We ran r2SCAN+U+rVV10 on CsCrIBr2 in P4/mmm and found that its max. atomic moment is 3.73 Bohr magnetons, its magnetization is 0.29 T, its unsigned degree of spin polarisation at EF is 100 % and its ferromagnetic stabilization energy relative to the lowest competing magnetic order is 87 meV per magnetic atom.